Within r²SCAN+rVV10, orthorhombic ordered W0.25Mo0.75Se2 (Imm2, #44) (remark: doubtful: it includes the strain energy of another functional's geometry) is found to have a formation energy of -0.71 eV/atom.

Within LDA, ThIrZn (P-62m) (remark: doubtful: it includes the strain energy of another functional's geometry) is found to have a formation energy of -0.70 eV/atom.

hexagonal V6AlSiC4 (P-6m2, #187) was studied in PW91 (remark: doubtful: it includes the strain energy of another functional's geometry), where its formation energy equals -0.58 eV/atom.

Within PET-MAD-S 1.6 (machine-learned potential), monoclinic Ga4AlNSb4 (Cm, #8) is found to have a formation energy of -0.10 eV/atom.

Within SCAN, monoclinic K4NiPdAs4 (C2/m, #12) (remark: doubtful: it includes the strain energy of another functional's geometry) is found to have a formation energy of -0.58 eV/atom.

Within PBEsol, rhombohedral ordered Mg0.25Cd0.5Hg0.25O (R3m, #160) is found to have a formation energy of -1.20 eV/atom.

tetragonal LaZn2InAs (P4/nmm, #129) was studied in PET-OMat-S (machine-learned potential), where its formation energy equals -0.45 eV/atom.

orthorhombic Sr2Ni2O5 (Pbam, #55) was studied in PBE+U, where its formation energy equals -1.95 eV/atom.